C1 Ge4 Si1 Sn2 in Fmm2, #42, +1.6% uniaxial strain parallel to [001] by GFN1-xTB (tight binding) -> energy relative to the unstrained structure 1.123 meV atom⁻¹, tension-positive uniaxial stress 1.014 GPa
Cl1 H6 I1 O2 in R3m, #160, (0001)-plane biaxial strain: -3% by optB88-vdW (remark: doubtful: it relaxed to a cell whose proportions differ from the given one's by over 8%) -> energy relative to the unstrained structure 2.086 meV atom⁻¹, mean biaxial stress (tension positive) -0.774 GPa
Ge2 La1 Pd1 Si1 in I4mm, #107, (100)-plane biaxial strain: -2% by HISS (remark: doubtful) -> energy relative to the unstrained structure 10.02 meV atom⁻¹
rhombohedral Al4C3, [0001], [11-20] shear strain component = +5.4% by PBEsol -> energy relative to the unstrained structure 10.95 meV atom⁻¹, shear stress τ 5.645 GPa